At the PBEsol level, a (100) slab of Cl4 H2 Mg3 [I4/mmm] (film 7.3 angstroms in thickness) shows an electron affinity (EA) of 2.97 eV.
At the r2SCAN+D3(BJ) level, the (001) surface of alpha-PbO2-type GeO2 [Pbcn] (9.7 Å film) shows an electron affinity (EA) of 5.16 eV.